At the r²SCAN level, Al3AsIn3P3Sb2 (No. 38) shows a ρ of 4.452 g/cm3, a nearest-neighbor distance averaged over all atoms of 2.509 Å, an a-axis length of 12.83 Å, a cell parameter along the b axis of 8.346 Å and a c-axis lattice parameter of 11.66 Å.
According to PBEsol, rock-salt SeYb has a ρ of 8.604 g/cm3.
According to PBEsol, AsAuCs2I6 (No. 225) has a ρ of 5.641 g/cm3, a nearest-neighbor distance averaged over all atoms of 3.110 Å, an a-axis length of 11.52 Å and an average nearest-neighbor distance at the 2-coordinate I site of 2.881 Å.
Measurements on AlAs (F-43m) find a density of 3.76 g/cm³ (zincblende) and a = 5.661 Å (zincblende, 298 K). According to PBEsol, cubic AlAs has a ρ of 3.684 g/cm3, a nearest-neighbor distance averaged over all atoms of 2.462 Å, an a-axis length of 5.685 Å and a minimum distance from Al to any other atom of 2.462 Å.